crystal	symmetry	system	functional	remark	result
gas-phase fragmentation of the MoBr5⁻ anion to MoBr4⁻ and atomic bromine	-	-	ωB97M-V//ωB97X-D3(BJ)	not checked against measurements; unsure, as CCSD(T) disagrees	dissociation energy at 0 K 2.34 eV
asymmetric 22° grain boundary in hexagonal close-packed ruthenium with boundary planes (10 -9 -1 7)/(5 -11 6 7)	-	-	r2SCAN meta-GGA	not checked against measurements	grain boundary energy 2.03 J/m²
single rhodium solute atom on a substitutional site 4.4 Å below the (111) surface of iridium	-	-	r²SCAN+rVV10 on rescaled rev-vdW-DF2 geometries	the same calculation in rev-vdW-DF2 missed its lab check on pure metals	substitution energy (Rh taken from solid Rh, Ir returned to solid Ir) -0.09 eV
monoclinic gallia	-	chlorine on the oxygen site (ClO), O position with three nearest neighbors, two of them octahedral Ga, defect charge +1, 1E20 defects/cc, scattering by mobile carriers not included	PBEsol (partly with r²SCAN force constants) + T-matrix and Boltzmann transport	the same calculation in r2SCAN missed its lab check on dopants that give free carriers; the defect's scattering is probably a little low	mean phonon-defect scattering rate (1.5 THz) 1.2 ns⁻¹; mean phonon-defect scattering rate (2 THz) 6.1 ns⁻¹; mean phonon-defect scattering rate (3 THz) 52 ns⁻¹; mean phonon-defect scattering rate (4 THz) 56 ns⁻¹; mean phonon-defect scattering rate (6 THz) 66 ns⁻¹
a-InGaZnO (In:Ga:Zn = 4:1:1)	-	In atom (bonded to 5 O; 3.57 Å from the defect) at an O vacancy holding one H (charge -1; as H on metal; the missing O was bonded to 2 In and 1 Ga; nearest metals In at 1.7 Å, In at 1.8 Å, In at 2.1 Å, In at 3.0 Å and In at 3.6 Å)	r2SCAN meta-GGA	such values missed their lab check, which had only other elements; a learned potential made the glass; it may ionize in a larger cell; metals trap two of the electrons, and in HSE06 such forms are almost never as stable as charge +1	quadrupole coupling C_Q of ¹¹⁵In 209 MHz; field-gradient asymmetry η 0.70
SiMe3(NHSiMe3) adsorbed on amorphous SiO2 with 4.1 F per nm²	-	coverage 0.69 per nm², intact	r²SCAN+rVV10	not checked against measurements; one small patch, and a learned potential made the glass; the surface is metastable, as it has a lower form	adsorption energy (negative if bound) -0.73 eV
monoclinic arsenic(III) selenide	P21/c, #14	interstitial aluminum atom (Al_{i})	HSE06 hybrid DFT	this charge state isn't settled	distance from the Al atom to its nearest neighbour, Se (charge +3) 2.50 Å; distance from the Al atom to its nearest neighbour, Se (charge +1) 2.35 Å
pair of neutral F and Pt atoms in vacuum	-	lowest electronic state located, positive if the negative end points away from Pt	scalar-relativistic r²SCAN	-	dipole moment (1.2 Å apart) -1.74 D; dipole moment (1.3 Å apart) -0.84 D; dipole moment (1.4 Å apart) -0.02 D; dipole moment (1.5 Å apart) 0.74 D; dipole moment (1.6 Å apart) 1.43 D
surface reaction N2H4(ads) + F(ads) → NH2NH(ads) + HF(ads) on Mo(110) bearing 10.7 preadsorbed F per nm²	-	A = 1.12 nm²	r²SCAN+rVV10//rev-vdW-DF2	the same calculation in rev-vdW-DF2 missed its lab check on clean surfaces' barriers; the layer rearranges into a higher form than its reference, and a lower one may exist; the layer has a lower arrangement that the search missed	activation barrier from the separately adsorbed reactants 1.19 eV
pair of neutral N and Re atoms in vacuum	-	lowest electronic state obtained, classical binary collision, repulsive part of the potential only, energy in the centre-of-mass frame	scalar-relativistic CCSD(T)	not checked against measurements	momentum-transfer cross section (at 100 eV) 2.64 Å²; momentum-transfer cross section (at 300 eV) 1.66 Å²; momentum-transfer cross section (at 1000 eV) 0.862 Å²; momentum-transfer cross section (at 3000 eV) 0.413 Å²
reduced-density amorphous InGaZnO4 (ρ = 5.24 g cm⁻³)	-	O atom (bonded to 3 In; to 3 In and 1 Zn without the defect; 3.14 Å from the defect) at an O vacancy holding two H (charge +2; as one H on metal and a hydroxyl; the missing O was bonded to 2 Ga and 1 Zn; nearest metals Ga at 1.9 Å, Ga at 1.9 Å, Zn at 2.6 Å, In at 3.6 Å and Ga at 3.8 Å)	HSE06 on r²SCAN geometries	such values missed their lab check; a learned potential made the glass	quadrupole coupling C_Q of ¹⁷O 4.10 MHz
a-Si3N4 with an areal density of 4.3 per nm² for NH2 and 4.3 per nm² for NH	-	reaction N-H* + MoO2(acac)2 → N-MoO2(acac)* + Hacac (MoO2(acac)2 = bis(acetylacetonato)dioxomolybdenum) at a full inhibitor layer of acetylacetone (enol) (bound by Hacac + NH2* → C5H7O2* + NH3; 3.4 per nm²), less one molecule per cell,, supercell area of 1.16 nm²	r²SCAN+rVV10	not checked against measurements; its edge-sharing tetrahedra may be unusually reactive; one patch of a glass that a learned potential made; the slab has a lower form	transition-state energy (relative to the separated reactants) 1.07 eV; shift of the transition-state energy by the inhibitor (inhibited less uninhibited surface, each at its best site) 1.56 eV; reaction energy (from the separated reactants to the adsorbed products) 0.03 eV; reaction energy (from the separated reactants to the separated products) 0.39 eV
surface step RuO3(OH)(ads) → RuO4(ads) + H(ads) on CsCl-structured RuSi(110) with mixed Ru/Si termination	-	-	harmonic transition-state theory on optB88-vdW//rev-vdW-DF2	the same calculation in rev-vdW-DF2 missed its lab check on barriers	log10 of the forward rate constant in s⁻¹ (200 °C) -1.4; log10 of the forward rate constant in s⁻¹ (300 °C) 1.1; log10 of the forward rate constant in s⁻¹ (400 °C) 2.9; log10 of the backward rate constant in s⁻¹ (300 °C, per site at unit coverages) 3.8
Si-Si scission by H2O(l) (Si model cluster: SiH2(OH)-Si(OH)3)	-	associative route in pure H₂O, 3 explicit waters in addition to the reactants	ωB97M-V/SMD//B3LYP-D4	this method missed its lab check	electronic energy of the reactant complex relative to the separated reactants -51.5 kJ/mol; electronic energy of the first transition state relative to the separated reactants (Si-O forms and H transfer) 27.4 kJ/mol; electronic energy of the first intermediate relative to the separated reactants (adduct) 24.9 kJ/mol; electronic energy of the second transition state relative to the separated reactants (Si-Si breaks) 51.6 kJ/mol; electronic energy of the second intermediate relative to the separated reactants (with the bond broken and a new group on the center) 12.7 kJ/mol; electronic energy of the third transition state relative to the separated reactants (3 H transfers) 35.7 kJ/mol
OH-terminated amorphous TiO2 (4.1 OH nm⁻²)	-	reaction O-[C3H9Si]* + MoO2Cl2 → O-MoOCl2(O[C3H9Si])* at a full inhibitor layer of (dimethylamino)trimethylsilane (bound by SiMe3(NMe2) + H* → SiC3H9* + C2H7N; 3.4 per nm²), less one molecule per cell,, supercell area of 1.46 nm²	r²SCAN+rVV10	not checked against measurements; one patch of a glass that a learned potential made	transition-state energy (relative to the separated reactants) 0.71 eV; activation barrier (from the adsorbed state) 1.55 eV; reaction energy (from the separated reactants to the adsorbed products) -0.90 eV
the reactant complex of the gas-phase addition WOCl4 + NH3 → W(NH2)(OH)Cl4	-	singlet	PBE0-D3(BJ)//ωB97X-D3(BJ)	not checked against measurements	enthalpy at 298 K relative to the separated reactants -68.0 kJ/mol